Calculated properties

crystal	symmetry	system	method	remark	surface energy [J m-2]
Ti8ZnSb2 (titanium zinc antimonide)	C2/m	(100) facet, 13.5 Å slab	PET-MAD-S 1.6 (machine-learned potential)	-	1.46
Ca6NiAs2 (calcium nickel arsenide)	P-62m	(10-10) facet, 20.4 Å slab	PBEsol	-	0.53
RaAg2SnS4	I222	(010) surface, 10.8 Å film	HSE06	-	0.22
Cu3SbTe4	Pmn21	(110) surface, 11.1 Å film	BEEF-vdW	doubtful: it includes the strain energy of another functional's geometry	0.27
MnFe3 intermetallic	P4/mmm	(110) facet, 7.8 Å slab	PBEsol	-	3.00
MgSnN2	I-42d	(110) surface, 6.8 Å film	r2SCAN	-	1.80
V5GaAl2 intermetallic	I4/mmm	(100) facet, 7.3 Å slab	LDA	doubtful: it includes the strain energy of another functional's geometry	2.26
Pd2Ag2Al intermetallic	I4/mmm	(110) facet, 4.1 Å slab	r2SCAN	-	1.31
TiRhCu intermetallic	I4mm	(110) facet, 11.1 Å slab	AM05	doubtful: it includes the strain energy of another functional's geometry	2.18
PtAu3	I4/mmm	(100) surface, 4.1 Å film	PBEsol	-	1.48
RhCo2Pt	I-4m2	(100) surface, 5.5 Å film	HISS	doubtful: it includes the strain energy of another functional's geometry	1.63
RuGeSi	P4/nmm	(001) facet, 21.5 Å slab	r²SCAN+SOC	-	1.15
PtPd2Au intermetallic	R-3m	(10-10) facet, 8.0 Å slab	HSE12s	doubtful: it includes the strain energy of another functional's geometry	1.45
BaPtGa3 intermetallic	I4mm	(100) facet, 11.2 Å slab	HSE06	doubtful: it includes the strain energy of another functional's geometry	0.84
V2Al3 intermetallic	P4/m	(100) facet, 9.0 Å slab	optB86b-vdW	doubtful: it includes the strain energy of another functional's geometry	2.26
IrRhIn2 intermetallic	Fm-3m	(110) facet, 4.5 Å slab	HSE06	doubtful: it includes the strain energy of another functional's geometry	1.43